Simulation summary

SOGGA gives Sc4AgHg2In in R-3m an electronic DOS in a window of about ±0.2 eV centered on the Fermi energy of 1.081 states/eV per atom.
LAK gives AgCl<sub>4</sub>Cu<sub>2</sub> in #111 (remark: doubtful: it includes the strain energy of another functional's geometry) a formation energy of -0.8 eV atom⁻¹.
r²SCAN gives MgRh<sub>4</sub>TiZn<sub>2</sub> in #119 a V/N of 14 Å^3/atom.
HSE12s predicts that As<sub>4</sub>MoNb in #10 (strained +1.5% in shear between [010] and [001]) has an electronic DOS in a window of about ±0.4 eV centered on the Fermi energy of 0.248 states/eV per atom, a strain energy of 1.522 meV/atom and a σ<sub>shear</sub> of 1.912 GPa.